Task: estimate the optB88-vdW result for an atomically thin sheet of 1T-NbS<sub>2</sub> (P-3m1) (number of layers: 3).
Answer: density of states within about 0.2 eV of the Fermi level 0.581 states/eV per atom

Task: estimate the DFT (PBE) result for a (110) slab of Au<sub>2</sub>CuSn (P4mm) (7.5 Å thick film).
Answer: density of states within about 0.2 eV of the Fermi level 0.350 states/eV per atom

Q: What does DFT (PBEsol) give for a (110) slab of PdNiGeSi (Pmm2) (4.6 Å thick film)?
A: The density of states within about 0.2 eV of the Fermi level is 0.301 states/eV per atom.

Q: What does DFT (PBEsol) give for a (0001)-oriented film of Co (thickness ~10 Å, Ir replacing the outermost Co atoms)?
A: The density of states within about 0.2 eV of the Fermi level is 1.100 states/eV per atom, the spin polarisation near the Fermi level is -31.91 % and the largest spin moment on one atom is 1.793 μB.

Q: What does LDA (VWN) give for CoPt<sub>2</sub>Ni (Pmmm)?
A: The density of states within about 0.2 eV of the Fermi level is 1.234 states/eV per atom, the mean Fermi velocity is 3.071 10⁵ m/s, the spin polarisation near the Fermi level is -39.61 % and the largest spin moment on one atom is 1.854 μB.

Task: estimate the optB86b-vdW result for MoFe<sub>2</sub>B<sub>4</sub> (Immm).
Answer: density of states within about 0.2 eV of the Fermi level 0.542 states/eV per atom, spin polarisation near the Fermi level -61.00 % and largest spin moment on one atom 0.708 μB

Q: What does revPBE+D3(BJ) give for a (010) slab of Ba<sub>2</sub>Bi<sub>3</sub> (Immm) (3.9 Å thick film)?
A: The density of states within about 0.2 eV of the Fermi level is 1.249 states/eV per atom.

Task: estimate the r2SCAN meta-GGA result for a (010) slab of Ti<sub>2</sub>CN (Cmmm) (10.6 Å thick film).
Answer: density of states within about 0.2 eV of the Fermi level 0.325 states/eV per atom

Q: What does DFT (PBEsol) give for HfTiSi (Cmcm)?
A: The density of states within about 0.2 eV of the Fermi level is 1.242 states/eV per atom.

Q: What does revPBE give for a (001) slab of pyrite IrO<sub>2</sub> (9.7 Å thick film)?
A: The density of states within about 0.2 eV of the Fermi level is 0.752 states/eV per atom.

Task: estimate the DFT (PBEsol) result for a (110) slab of LiMg<sub>2</sub>Ag (Fm-3m) (9.4 Å thick film).
Answer: density of states within about 0.2 eV of the Fermi level 0.421 states/eV per atom

Task: estimate the DFT-LDA result for a (0001) slab of α-Ti (P6<sub>3</sub>/mmc) (6.9 Å thick film).
Answer: density of states within about 0.2 eV of the Fermi level 1.969 states/eV per atom

Q: What does DFT-LDA give for a (11-20) slab of TaN (P-6m2) (8.7 Å thick film)?
A: The density of states within about 0.2 eV of the Fermi level is 0.511 states/eV per atom.

Task: estimate the DFT (PBEsol) result for a (100) slab of Ge<sub>3</sub>C (P-4m2) (5.4 Å thick film).
Answer: density of states within about 0.2 eV of the Fermi level 0.298 states/eV per atom

Q: What does DFT-LDA give for a (110) slab of TiNbRu<sub>2</sub> (P4/mmm) (4.4 Å thick film) (remark: doubtful)?
A: The density of states within about 0.2 eV of the Fermi level is 0.819 states/eV per atom.

Task: estimate the DFT (PBE) result for a (001)-oriented film of HfC (thickness ~12 Å, Zr replacing the outermost Hf atoms).
Answer: density of states within about 0.2 eV of the Fermi level 0.154 states/eV per atom

Task: estimate the DFT (PBEsol) result for a (11-20) slab of ordered Ta<sub>0.5</sub>Nb<sub>0.5</sub>C (P-6m2) (7.4 Å thick film).
Answer: density of states within about 0.2 eV of the Fermi level 0.528 states/eV per atom

Task: estimate the r2SCAN meta-GGA result for a (10-10) slab of 211 MAX phase Nb<sub>2</sub>AlC (10.7 Å thick film).
Answer: density of states within about 0.2 eV of the Fermi level 0.529 states/eV per atom

Q: What does DFT-LDA give for a (110) film of FeAl (about 8 Å thick, with Ti for the outermost Al)?
A: The density of states within about 0.2 eV of the Fermi level is 1.112 states/eV per atom, the spin polarisation near the Fermi level is -28.31 % and the largest spin moment on one atom is 1.325 μB.

Q: What does DFT-LDA give for the (0001) surface of FeCo2 (P-3m1) (6.2 Å film)?
A: The density of states within about 0.2 eV of the Fermi level is 2.769 states/eV per atom and the largest spin moment on one atom is 0.000 μB.

Task: estimate the DFT (PBEsol) result for LaCu<sub>2</sub>Ge<sub>2</sub> (I4/mmm).
Answer: density of states within about 0.2 eV of the Fermi level 0.280 states/eV per atom

Q: What does WC give for a (111) slab of alpha-Fe (8.9 Å thick film)?
A: The density of states within about 0.2 eV of the Fermi level is 1.267 states/eV per atom, the spin polarisation near the Fermi level is 15.85 % and the largest spin moment on one atom is 2.630 μB.

Task: estimate the DFT-LDA result for WMo (Cmmm).
Answer: density of states within about 0.2 eV of the Fermi level 0.557 states/eV per atom and mean Fermi velocity 7.796 10⁵ m/s

Task: estimate the DFT (PBE) result for the (110) surface of B2 RuAl (Pm-3m) (8.5 Å film).
Answer: density of states within about 0.2 eV of the Fermi level 0.880 states/eV per atom